With HSE06 on r²SCAN+rVV10 geometries, we obtain for polar orthorhombic (Pca21) ZrO2 with In on 6.25% of the cation sites and Nb on 6.25% of the cation sites (stress-free, one quasi-random Zr28In2Nb2O64 cell, uniform polarization reversal with the polar and spacer layers swapping roles) (remark: not checked against measurements; may be too low, as this method's own top may lie elsewhere; another path to the same state is lower) a ΔE_sw (switching barrier) of 32.8 meV per formula unit. Calculations on a knocked-on carbon atom in SiC [No. 216] (single 39.1 eV recoil along [0.32 -0.48 1] in a 184-atom cell at 0 K, 4-fold Si coordination, launched 26° from the vector to a bonded neighbour, initial line of flight passing 0.8 Å from the Si atom 1.7 Å ahead) with r²SCAN molecular dynamics yield a displacement of the primary knock-on atom from its lattice site at 24.53 fs of 3.21 Å, a displacement of the primary knock-on atom from its lattice site at 36.09 fs of 4.01 Å, a displacement of the primary knock-on atom from its lattice site at 53.63 fs of 4.57 Å, a displacement of the primary knock-on atom from its lattice site at 81.19 fs of 4.69 Å, a displacement of the primary knock-on atom from its lattice site at 121.27 fs of 4.49 Å and a displacement of the primary knock-on atom from its lattice site at 182.28 fs of 4.66 Å. Calculations on the complex formed by arsenic on the nitrogen site and arsenic on the nitrogen site (As_{N}–As_{N}) in GaN (charge +2, atom: N with 4 Ga at 1.91 to 1.98 Å, 3.5 Å from the defect) with r2SCAN meta-GGA yield a net Bader charge on N in the ground state of -1.58 e and a Bader charge difference Δq of N (defective minus pristine crystal) of 0.03 e. Calculations on an O atom (bonded to 4 In; to 5 In without the defect; 3.53 Å from the defect) at an O vacancy holding one H (charge +1; as H on metal; the missing O was bonded to 3 In and 1 Zn; nearest metals In at 2.0 Å, Zn at 2.5 Å, In at 2.6 Å, In at 2.8 Å and In at 3.0 Å) in amorphous indium zinc oxide with an atomic In:Zn ratio of 5:1 with r2SCAN meta-GGA (remark: such values missed their lab check; a learned potential made the glass) yield a ¹⁷O NMR quadrupolar coupling parameter C_Q of -1.85 MHz and a η (EFG) of 0.46. Calculations on a Ga atom (bonded to 4 O at 1.80 to 1.87 Å) (the lower in coupling of 2 such) in a-InGaZnO (In:Ga:Zn = 1:3:2) (quenched structure 7, no defects) with HSE06 on r²SCAN geometries (remark: such values missed their lab check; a learned potential made the glass) yield a NQCC C_Q for Ga-71 of -12.4 MHz. With r2SCAN meta-GGA, we obtain for Al on Zn's site next to a vacancy of Zn in wurtzite ZnO [P63mc] (in its lowest form at each charge) (remark: not checked against measurements) an Ω_rel for q = -1 with E_F at the valence-band maximum of -4.1 Å3, a V_rel (q = -1, E_F = CBM) of -5.7 Å3, a dE_f/dε_∥ ((001) biaxial strain, tension positive, charge state -1, E_F = E_VBM) of 21 meV/%, a lowest slope of formation energy vs. tensile strain among defect orientations, uniaxial stress along [100], charge -1, Fermi level at the valence band maximum of -3 meV/% and a max ∂E_form/∂ε for [100] uniaxial stress, tension positive, maximum taken over orientations, charge state q = -1, ε_F = VBM of 12 meV/%. With r²SCAN+rVV10//rev-vdW-DF2, we obtain for the phase change Mo2Cl10 (solid) → Mo2Cl10 (gas) (molecular crystal, SG Pnma, 4 f.u./primitive cell) (remark: the same calculation in rev-vdW-DF2 missed its lab check on differences between like compounds; the crystal's electronic state is unsure) a sublimation energy at 0 K without ZPE of 132.2 kJ mol⁻¹ and a latent heat of sublimation at 298 K of 127.4 kJ mol⁻¹. Calculations on the gas-phase reaction Sn(iPr)(NMe2)3 → Sn(iPr)(NMe2)2 + NMe2 with PBE0-D3(BJ) yield a R(Sn-N_LG) in the reactant, LG = leaving group of 2.033 Å, a total bond order to the leaving ligand (Wiberg-Mayer analysis) of 0.77, a k_rel (relaxed force constant) of the bond undergoing dissociation of 247 N/m, a Bader fragment charge of the leaving ligand before dissociation of -0.56 e and an electronic dissociation energy to frozen fragments of 258 kJ mol⁻¹. With HISS, we obtain for a stack of SiO2 on 3C-SiC(001) (interface 1) (remark: one small model of the interface; the same calculation in HSE06 missed its lab check) a valence band offset (VBM of 3C-SiC less that of amorphous SiO2) of 2.45 eV and a conduction band offset (CBM of amorphous SiO2 less that of 3C-SiC) of 3.34 eV. With r2SCAN meta-GGA, we obtain for an In atom (with a share of the trapped electrons; neighbours O at 2.16, 2.16, 2.21 and 2.28 Å; nearest metal In at 3.07 Å; 2.03 Å from the defect) at an O vacancy (charge 0; the missing O was bonded to 3 In and 1 Ga; nearest metals In at 1.8 Å, In at 2.0 Å, In at 2.2 Å, Ga at 2.4 Å and Ga at 3.3 Å) in amorphous InGaZnO4 (remark: a learned potential made the glass) a change in atomic-sphere s occupancy Δn_s (same atom, with the defect minus without) of 0.11. With rev-vdW-DF2, we obtain for CCC/Mo(321) a sum of net atomic Bader charges over the adsorbate of -2.18 e, a Δφ on adsorption at 1.11 nm² per adsorbate of 0.12 eV and a maximum harmonic vibrational wavenumber of the adsorbate of 1091 cm⁻¹. Calculations on the reaction SiCl2(CH3)2* → SiCl2CH3* + CH3* on Ru(0001) with harmonic transition-state theory on r²SCAN+rVV10//rev-vdW-DF2 (remark: the same calculation in rev-vdW-DF2 missed its lab check on barriers; the path may rise further; only an estimate, as no saddle converged; further bonds break past the saddle) yield a log10(k_f/s⁻¹) at 200 °C of 9.9, a log10(k_f/s⁻¹) at 300 °C of 10.2, a log10(k_f/s⁻¹) at 400 °C of 10.5, a log10 of the reverse rate constant in s⁻¹ at 300 °C, per site at unit coverages of -3.1 and a log10 of the reactive sticking probability at 300 °C of 0.0. With ωB97M-V//ωB97X-D3(BJ), we obtain for bond cleavage in isolated TaBr⁻ to give Ta + Br⁻ (remark: not checked against measurements; an atom's spin-orbit lowering may be too small) an E_diss at 0 K of 1.53 eV. With DD-RSH-CAM, we obtain for Co on Al's site in alpha-Al2O3 [R-3c] (remark: less sure for a partly filled d or f shell; the host's gap may be too wide; this method missed its lab check) an E(+2/0) - E_VBM of 1.29 eV, an E_CBM - E(+2/0) of 8.69 eV, an E(0/-1) - E_VBM of 4.04 eV, an E_CBM - E(0/-1) of 5.94 eV, an E(-1/-2) - E_VBM of 9.13 eV and an E_CBM - E(-1/-2) of 0.85 eV. Calculations on gaseous SeH(NMe2) (name: (dimethylamido)hydridoselenium) with ωB97M-V//ωB97X-D3(BJ) yield a cation relaxation energy (E_relaxed − E_neutral geometry) of -1.26 eV. With binary-encounter-Bethe (BEB) theory on Hartree-Fock orbitals with an ωB97M-V threshold, we obtain for gaseous RhF2(NH2) (name: amidodifluororhodium) (remark: not checked against measurements; Hartree-Fock's electronic state may differ from DFT's; a ground state's spin is unsure) a total ionisation cross section σ_ion for 100 eV electrons of 8.91 Å², a total ionisation cross section σ_ion for 200 eV electrons of 7.95 Å², a total ionisation cross section σ_ion for 500 eV electrons of 5.15 Å² and a total ionisation cross section σ_ion for 1000 eV electrons of 3.25 Å². Calculations on the reaction O(surface) + Br2(g) → 2 Br(surface) + 1/2 O2(g) on initially bare MgO(100) with 2.8 O per nm² removed and 2 Br put in place of each (in-plane supercell area: 1.41 nm2) with RPBE//r²SCAN+rVV10 (remark: not checked against measurements; a rebuilt layer, which a real surface needn't reach) yield a mean ΔE_rxn from zero up to this coverage of 0.88 eV. With optB88-vdW//r²SCAN+rVV10, we obtain for the reaction HfCl4 → HfCl3* + Cl* at a full inhibitor layer of benzotriazole (bound by benzotriazole → C6H5N3*; 2.0 per nm²), less one molecule per cell, on W(110) (clean surface) (1.48 nm² periodic slab model) (remark: not checked against measurements) an E_TS relative to the separated reactants of -2.45 eV, an E_a from the adsorbed state of 0.45 eV, a ΔE_TS, inhibited minus uninhibited surface, each at its best site of 0.00 eV and an E(adsorbed products) − E(separated reactants) of -2.45 eV. Calculations on aluminum impurity at the CSL Σ5 (310)[001] symmetric tilt boundary in fcc rhodium (one Rh atom replaced by solute per 0.91 nm² of GB, 0.6 Å from the boundary plane) with r2SCAN meta-GGA (remark: this method missed its lab check) yield a segregation energy from substitutional solution in bulk rhodium (negative when the solute is bound) of -0.03 eV. With r2SCAN meta-GGA, we obtain for Al on Hf's site in a stack of amorphous HfO2 and amorphous SiO2 between TiN(001) electrodes with 1.7 more O per nm² (distance 2.4 Å to the electrode's outermost atomic plane, interface 1 with amorphous HfO2, bonds to 1 N + 6 O, 8.6×10¹³ cm⁻²) (remark: one site in one model; only its sign was checked against measurements) a change in the barrier to electrons at the gate electrode (positive when the effective work function goes up) of 0.21 eV. With optB88-vdW//rev-vdW-DF2, we obtain for the surface reaction CH3CH2CH3* → CH3CH2CH2* + H* on the Al-terminated γ-TiAl(110) surface (remark: not checked against measurements) a reaction energy for separately adsorbed reactants and products of 0.19 eV. With r²SCAN-D4//ωB97X-D3(BJ), we obtain for the gas-phase ion-pair formation e⁻ + HfH2Cl → HfH2⁺ + Cl⁻ + e⁻ (remark: not checked against measurements) a thermochemical onset at 0 K of 9.05 eV. Calculations on the etch step (*N)2SiF2 + NH3(g) → (*N)SiF2(NH2) + *NH (NH3 breaking the Si-N back bond; once the site has reacted with 1 HF; the site also has a dative bond to *NH2) on β-Si3N4(0001) with surface densities of 6.0 NH2/nm² and 6.0 NH/nm² (in-plane supercell area: 1.50 nm2) with rev-vdW-DF2//r²SCAN+rVV10 (remark: r2SCAN+rVV10 missed its lab check on barriers; other bonds change too) yield an energy barrier for the back reaction of 1.58 eV. Calculations on the gas-phase reaction Hf(NMe2)(OH)3 → Hf(OH)3 + NMe2 with PBE0-D3(BJ) yield a R(Hf-N_LG) in the reactant, LG = leaving group of 2.021 Å, a total bond order to the leaving ligand (Wiberg-Mayer analysis) of 0.97, a k_rel (relaxed force constant) of the bond undergoing dissociation of 324 N/m, a Bader fragment charge of the leaving ligand before dissociation of -0.59 e and an electronic dissociation energy to frozen fragments of 395 kJ mol⁻¹. Calculations on the reaction C-H* + RuO4 → C-(RuO4·H)* at a full inhibitor layer of HCOOH (bound by HCOOH + OH* → CHO2* + H2O; 1.4 per nm²), less one molecule per cell, on SiOCH, modeled as methylated amorphous SiO2 with 2.8 Si-CH3 and 1.4 OH per nm² (1.45 nm² periodic slab model) with ωB97M-V//r²SCAN+rVV10 (remark: not checked against measurements; its electronic state is in doubt; one patch of a glass that a learned potential made; the slab may have a lower form) yield an E_TS relative to the separated reactants of 0.79 eV, an E_a from the adsorbed state of 1.35 eV and a ΔE_TS, inhibited minus uninhibited surface, each at its best site of 0.00 eV. With ωB97M-V//ωB97X-D3(BJ), we obtain for the gas-phase dissociation BMe(NEt2)⁺ → BMe + NEt2⁺ (rearranged) (remark: not checked against measurements) an E_diss at 0 K of 3.80 eV. Calculations on 6-atom Ag cluster on a free-standing MoS2 monolayer with 1/16 of the top-layer S atoms removed (lowest-energy structure found, unreacted with the surface) with rev-vdW-DF2 (remark: the same calculation in r2SCAN+rVV10 missed its lab check; each separated part has a vacancy of its own) yield an energy gain per atom on clustering of isolated adatoms (positive if clustering is favourable) of -0.42 eV, a reaction energy for cluster(N) → cluster(N−1) + isolated adatom, all adsorbed of -0.31 eV, a fragmentation energy, N → 4 + 2 atoms, both fragments adsorbed of 0.35 eV and a fragmentation energy, N → 3 + 3 atoms, both fragments adsorbed of -0.43 eV. With r2SCAN meta-GGA, we obtain for interstitial C at the asymmetric 52.2° grain boundary (3 -4 0)/(2 -11 10) (Σ75) in fcc Cu (site ranked 37 of 70 from the most stable by a learned potential, 1.04 solute atoms per nm²) (remark: may depend on the cell's size) a d_min(C-Cu) of 1.98 Å, a Bader charge q_B of the C impurity of -0.97 e and a Voronoi cell volume of the C solute of 8.1 Å3. Calculations on the reaction MoO2Br2(g) + SiHCl3(g) → MoO2(SiCl3)Br(g) + HBr(g) with ωB97X-D3(BJ) yield a r_H–Br (new bond in product 2) of 1.42 Å and a Mayer bond order of the second product's new hydrogen–bromine bond of 0.99. Calculations on crystalline InP (F-43m) containing 6.25 C_P impurities per hundred P sites (1.2×10²¹ cm⁻³) (ordered doping with neutral centers, lattice parameters constrained to undoped r2SCAN+rVV10 values, excluding spin-orbit coupling) with LAK on r²SCAN geometries (remark: not checked against measurements) yield a theoretical host E_g without dopants of 1.605 eV. Calculations on the reaction SnH4(g) → SnH3* + H* (dissociative adsorption) at the two atoms of one dimer (bare Ge and bare Ge) on otherwise H-covered Si(001)-2×1 (2.36 nm² cell) with r²SCAN+rVV10 (remark: not checked against measurements) yield a precursor-state adsorption energy before reaction (negative = bound) of -0.51 eV and an energy change on going from the separated reactants to the product of -2.20 eV. Calculations on CHC adsorbed on the Al-terminated Al3Ti(110) surface with RPBE//rev-vdW-DF2 (remark: the same calculation in rev-vdW-DF2 missed its lab check) yield a formation energy relative to CH4(g) and H2(g) of 3.69 eV.